Compound & Space group & System & Functional & Volume [Å³ per atom] \\
\hline
chalcopyrite ZnGeSb2 & I-42d & - & HSE06 & 28.6 \\
Pb₆S₅Te & C2/m & - & PET-OMAD-S (machine-learned potential) & 27.0 \\
Ag₄O₃ & I4₁/amd & - & r2SCAN & 16.1 \\
NaY2AgSe4 & P2/m & at 2 GPa & r2SCAN & 23.9 \\
Al₃As₅Ga₂ & I-4m2 & - & LDA & 22.3 \\
La₂O₆PdZn & R-3 & - & PBEsol & 12.2 \\
SiTiZn₂ & C2/m & - & r2SCAN & 14.0 \\
Nb₂S₇Sr₂ & Cmc2₁ & - & PBEsol & 22.8 \\